Formula; Space group; Case; Functional; Result
orthorhombic Hf2O(PO4)2 (hafnium oxyphosphate); Cmce; calculated at 300 K; DFT (r2SCAN); "lattice thermal conductivity along the a axis within a single 100 nm grain 4.7 W m-1 K-1; intragrain lattice thermal conductivity along b for a grain size of 100 nm 3.4 W m-1 K-1; c-axis lattice thermal conductivity of a single 100 nm grain 3.4 W m-1 K-1"
hexagonal CaAgAs; P-62m; -; DFT (r2SCAN); "root-mean-square displacement of Ca along one axis at 298 K 0.093 Å; root-mean-square displacement of Ag along one axis at 298 K 0.116 Å; root-mean-square displacement of As along one axis at 298 K 0.086 Å"
Tb2GeB2O8; Pbcn; at 600 K; DFT (r2SCAN); "3rd-order/2nd-order force ratio in percent for thermal displacements with classical statistics 17; percent of heat-carrying phonon scattering due to four-phonon processes 8; percentage of lattice thermal conductivity from wave-like tunnelling 20"
monoclinic Y2TiVO6; P21/c; calculated at 300 K; r2SCAN+U; "lattice thermal conductivity along the a axis within a single 100 nm grain 3.6 W m-1 K-1; intragrain lattice thermal conductivity along b for a grain size of 100 nm 3.6 W m-1 K-1; c-axis lattice thermal conductivity of a single 100 nm grain 3.4 W m-1 K-1"